| Crystal | Space group | System | Functional | Remark | Harmonic wavenumber shift Δν on substituting ¹⁸O for ¹⁶O at the defect's oxygen site [cm-1] |
|---|---|---|---|---|---|
| indium gallium zinc oxide (InGaZnO₄) | #10 | nearest-neighbor Al(Zn)–Oᵢ pair, Ga and Zn ordered in rows, charge -1, C1 symmetry, local vibrational mode: the 4th highest of 5 found about its light atoms | DFT-r2SCAN | its lab check passed, but had no case like this; further local modes may be missing | -2.6 |